Computed values

Within LDA, the (11-20) surface plane of silver indium ditelluride (space group P3m1) (6.8 Å slab) is found to have an electron affinity of 4.6 eV.
Within PBEsol, a Zn_In center in SrIn2P2 (strontium indium phosphide) (space group R-3m) (1 of 14 replaced) (remark: doubtful) is found to have a substitution energy of 0.3 eV.
Within r2SCAN+D3(BJ), the (10-11) surface of SrAs2O6 (space group P63/mcm) (3.9 Å film) is found to have a surface energy of 0.8 J/m².
A P_Se center (site 1 of 3) in Nb2W2S5Se3 (space group P1) (1 of 6 replaced) was studied in HSE06, where its density of states within about 0.4 eV of the Fermi level equals 0.382 states/eV per atom.
Mg3Sc4Ru (space group P4/mmm) was studied in PBEsol, where its density of states within about 0.4 eV of the Fermi level equals 0.862 states/eV per atom.
ditin trioxide (space group C2/m) was studied in rVV10, where its calculated widest gap near the Fermi level equals 0.866 eV and its calculated gap between filled and empty levels equals 0.866 eV.
Within r2SCAN, the (101) surface of Cs2SeF4Cl2 (space group I4/m) (17.4 Å film) is found to have an ionization potential of 6.1 eV.
Within r2SCAN+D3(BJ)-ATM, the (010) surface of SrCa4O5 (space group C2/m) (6.8 Å film) is found to have an ionization potential of 3.7 eV.
The (001) surface plane of AgPbAsS3 (space group P21/c) (10.8 Å slab) was studied in HSE12, where its electron affinity equals 3.4 eV.
The (010) surface plane of Sc5ZrSb6 (scandium zirconium antimonide) (space group C2/m) (18.4 Å slab) was studied in LDA, where its work function equals 4.0 eV.
Within PET-OMAD-S (machine-learned potential), Cs2BaHg2S4 (cesium barium mercury sulfide) (space group C2/m) is found to have a formation energy of -1.0 eV per atom.
Within PBEsol, intermetallic Sc8RuCu2 (space group C2/m) is found to have a bulk modulus of 81 GPa.
Within LDA, a sheet of Ga2SeS (space group Pm) (2-layer-thick film) is found to have a mean electron effective mass of 0.17 electron masses.
Bi substituting for Al in Al (space group I4/mmm) (1 in 36) was studied in r2SCAN, where its substitution energy equals 2.0 eV.
Within HSE06, the (010) surface plane of intermetallic SrInSn4 (space group Immm) (10.5 Å slab) (remark: doubtful) is found to have a density of states within about 0.2 eV of the Fermi level of 0.369 states/eV per atom.
Hf2Ti4SiGeO16 (space group Immm) was studied in SevenNet-0 (machine-learned potential), where its elastic Debye temperature equals 629.0 K.
Within vdW-DF, intermetallic Co6Pd (space group P-3m1) is found to have a density of states within about 0.4 eV of the Fermi level of 1.035 states/eV per atom, a spin polarisation near the Fermi level of -65.40 % and a largest spin moment on one atom of 1.766 μB.
Within HSE06, a Se_Br center (next to 2 Ca) in Rb2CaBr4 (rubidium calcium bromide) (space group C2/m) (1 of 20 replaced) is found to have a calculated widest gap near the Fermi level of 2.722 eV, a calculated gap between filled and empty levels of 2.063 eV and a net spin moment of the cell of 1 μB.
Within PBEsol+DMFT, a Mo_Fe center in CsCl-type iron monoaluminide (1 of 16 replaced) is found to have a largest lasting moment of a d shell in the paramagnet of 0.732 μB and a largest instantaneous moment of a d shell of 1.818 μB.
Within TM, Ge substituting for Al in ScNiAl (space group P31m) (1 in 9) is found to have a density of states within about 0.4 eV of the Fermi level of 0.658 states/eV per atom.
Within r2SCAN, intermetallic SrCu2Sn (space group P63/mmc) is found to have a calculated band gap of 0.0 eV.
Within r2SCAN+D3(BJ), a sheet of Mo4ReS9Te (space group Cm) (2-layer-thick film) is found to have a density of states within about 0.2 eV of the Fermi level of 0.318 states/eV per atom, a spin polarisation near the Fermi level of 8.87 % and a largest spin moment on one atom of 0.451 μB.
A sheet of Zr2TaSe5Te (space group Cm) (1 layer) was studied in HSE06+D3(BJ) (remark: doubtful: it includes the strain energy of another functional's geometry), where its formation energy equals -1.0 eV per atom.
A neutral Pt_Ta center in intermetallic TaVPt6 (space group P4/mmm) (32-site supercell, all Δμ = 0 relative to the elemental phases) was studied in MACE-MPA-0 (machine-learned potential), where its formation energy equals 1.5 eV.
Within r2SCAN+SOC, a Pb_Al center (3-fold site) in D011 nickel trialuminide (1 of 24 replaced) (remark: doubtful: it includes the strain energy of another functional's geometry) is found to have a substitution energy of 2.2 eV.
Within PBEsol+SOC, Sr2UNiO6 (strontium uranium nickel oxide) (space group Fm-3m) is found to have a net magnetic moment of 0.2 μB per atom.
The (11-20) surface plane of Cs4KH5 (cesium potassium hydride) (space group R-3m) (4.3 Å slab) was studied in r2SCAN, where its electron affinity equals 0.4 eV.
Within HSE06, a neutral H interstitial in Pt5AlSn (space group P4/mmm) (28-atom cell, from the pure elements) (remark: doubtful: it includes the strain energy of another functional's geometry) is found to have a formation energy of -0.1 eV.
Within HSE06, a neutral Ca_i center in 6H-perovskite Ba3CaRu2O9 (30-site supercell, all Δμ = 0 relative to the elemental phases) (remark: not the ground state; doubtful: it includes the strain energy of another functional's geometry) is found to have a formation energy of -1.1 eV.
dihafnium sulfide (space group P63/mmc) was studied in vdW-DF-C09, where its density of states within about 0.4 eV of the Fermi level equals 0.469 states/eV per atom.
Within PBEsol, the (110) surface plane of intermetallic Sc3RhGa2 (space group P4/mmm) (4.6 Å slab) is found to have a work function of 3.7 eV.
Within r2SCAN, Sc3InN4 (space group I4/mmm) is found to have a volume of 12 Å³ per atom.